wurtzite AlN (space group P63mc), Li on Al's site next to Sc on Al's site, charge -1, spin 1/2, about Cs symmetry, nucleus: Li with 4 N at 1.95 to 2.29 Å, part of the defect, 2.29 Å from the atom with the most spin by PBEsol on HSE06 geometries → ⁷Li isotropic hyperfine coupling constant 2.68 MHz, axial component b of the ⁷Li hyperfine tensor (A∥ = A_iso + 2b) 1.52 MHz, nuclear quadrupole coupling constant of lithium-7 -0.32 MHz, atomic spin population (Voronoi partitioning) 0.019 electrons
HfZrO4 (space group Pc), Al on Zr's site next to interstitial H, polar orthorhombic phase, Hf and Zr in alternate (001) planes, charge +1, spin 1/2, about C1 symmetry, nucleus: O with 2 Zr at 2.09 to 2.21 Å, 1 Hf at 2.19 Å and 1 O at 2.28 Å, 2.28 Å from the atom with the most spin by HSE06 (remark: a lower, rearranged state exists) → net p-electron spin within the atom's projector augmented-wave sphere 0.290 electrons
polar orthorhombic hafnium oxide (space group Pca2_1), native oxygen interstitial (O_i), total magnetic moment 0 μB for q = 0 and 1 μB for q = -1 by HSE06 (remark: a lower electronic state was found; one charge is never the lowest (negative U); from an extrapolated curve; such barriers missed their lab check, and real ones can be far lower) → classical barrier for electron capture at charge state 0 (configuration-coordinate diagram) 0.05 eV, Marcus barrier for electron capture in charge state 0 0.00 eV, Marcus hole-capture barrier, q = -1 0.02 eV
TiSi2O6 (amorphous), one HCl molecule, at one cell's bottleneck, in a ring of 3 Ti, 4 Si and 7 O atoms, centred 2.14 Å from the nearest atom of the undisturbed glass, closest contact H to O 1.67 Å, at the transition state by r2SCAN+rVV10 (remark: a learned potential made the glass; for the intact gas, which may also react with the glass) → overall charge on the molecule by Bader partitioning 0.00 e, guest molecule bond length 1.311 Å, maximum host-atom displacement 0.50 Å, host strain energy 0.90 eV